DFT results

1. a free-standing (111) film of 5 cation layers cut from monoclinic (P21/c) ZrO2, with 3 HCl taken up on each face per 49 Å² cell: r2SCAN+rVV10 (remark: not checked against measurements) change from the bulk in the spacing between cation layers 1 and 2 (counted from the surface, mean of both faces) -0.1 %, change from the bulk in the spacing between cation layers 2 and 3 (counted from the surface, mean of both faces) -0.1 %
2. Si(001)-(2×1) with no spectator adsorbates around the reaction site, reaction BH* → B* + H* (decomposition of an adsorbed fragment; the group's H moves to a surface Si atom that is two bonds from its site) bridging the two atoms of one dimer (Si and Si), 2.36 nm² cell: r2SCAN+rVV10 zero-point correction to the activation barrier -0.10 eV, zero-point correction to the reaction energy -0.03 eV
3. •Ga≡N3 defect near the SiO2/GaN(1-100) interface, 0.6 Å into the GaN from interface 1: r2SCAN meta-GGA (remark: one site in one model; shallow levels aren't counted) stable charge with the Fermi level at the VBM of GaN 1 e, stable charge with the Fermi level at the CBM of GaN 0.00 e
4. Y/Cl co-substituted anatase TiO2 with 1 Y on the Ti sublattice and 1 Cl on the O sublattice per 8 f.u., lowest arrangement found, stress-free, space group Cm: DD-PBE0 on r2SCAN+rVV10 geometries (remark: not checked against measurements; functionals give different space groups) computed band gap 3.83 eV
5. interstitial O in a stack of amorphous HfO2 sandwiched between TaN(001) electrodes, 2.1 Å from the electrode's outer plane at interface 1, 8.0×10¹³ per cm²: HSE06 hybrid DFT (remark: one site in one model) number of Bader electrons that the electrode gains from the defect -0.65, Bader charge of the O atom -1.37 e
6. dissociative electron ionisation of an isolated BOI molecule giving neutral BI, O⁺ and 2 outgoing electrons: ωB97M-V//ωB97X-D3(BJ) (remark: not checked against measurements; unsure, as CCSD(T) disagrees) thermochemical threshold energy at 0 K 22.32 eV
7. Cl occupying the oxygen site in amorphous 5:1:6 In-Ga-Zn oxide, mean over sites, Fermi level at the conduction band minimum, against ½Cl2 and ½O2: HSE06 hybrid DFT (remark: a learned potential made the glass; not checked against measurements; the sites that gave a value needn't be typical; some sites trap no further electrons; some of its traps are shallow in r2SCAN, and may ionise in a larger cell) formation energy (charge -1) 3.31 eV
8. S at the asymmetric 52.2° grain boundary (3 -4 0)/(2 -11 10) (Σ75) in bcc Mo, lowest arrangement found, 5.37 solute atoms per nm²: r2SCAN meta-GGA (remark: not checked against measurements; the solute changed the boundary's structure; a lower structure may exist) segregation energy from its most stable site in bulk Mo (negative if bound) (mean per solute atom) -2.73 eV